{"compound": "(100)-oriented Ag3Cu surface", "space_group": "P4/nmm, No. 129", "system": "thickness t = 8.5 Å", "method": "r²SCAN+SOC", "remark": "doubtful: it includes the strain energy of another functional's geometry", "γ_surf [J m-2]": 1.20}
{"compound": "Y2PdGe", "space_group": "P21/m", "method": "r2SCAN", "density of states within about 0.2 eV of the Fermi energy [states/eV per atom]": 0.259}
{"compound": "Hf2PtS3Se3", "space_group": "Cm, No. 8", "system": "nanosheet, 1-layer", "method": "rVV10", "E_form [eV/atom]": -0.97}
{"compound": "calcite-type iron borate", "system": "Co substitutional on Fe (Co_Fe), substitution level 1/8", "method": "PBEsol+SOC", "remark": "doubtful: the moment doesn't fit the electron count, so bands are partly filled on this k-mesh", "M_tot per cell [μ_B]": 2.821, "largest atomic spin magnetic moment [μ_B]": 3.815, "largest magnitude of the atomic orbital moment μ_L [μ_B]": 0.038}
{"compound": "MoRu3Al2", "space_group": "P4/mmm, No. 123", "method": "vdW-DF3-opt2", "remark": "doubtful: it includes the strain energy of another functional's geometry", "E_form [eV/atom]": -0.45}
{"compound": "Ca2NBr", "space_group": "R-3m", "system": "neutral N vacancy, 28-atom cell, from the pure elements", "method": "r2SCAN", "defect formation energy [eV]": 4.29}
{"compound": "Mo2CuAl3", "space_group": "P6_3/mmc, No. 194", "method": "LDA", "density of states within about 0.4 eV of the Fermi energy [states/eV per atom]": 0.489}
{"compound": "(101)-oriented NiAlNO surface", "space_group": "P4/nmm, No. 129", "system": "thickness t = 12.5 Å", "method": "r2SCAN", "vacuum work function [eV]": 4.12}